First-principles data

aluminum, (0001) slab, about 7 Å thick, with Ag for the outermost Al | PBEsol | mean distance to the nearest neighbour 2.801 Å | height between the outermost atoms 4.554 Å | distance from a replaced site to the nearest atom of the rest of the film 2.801 Å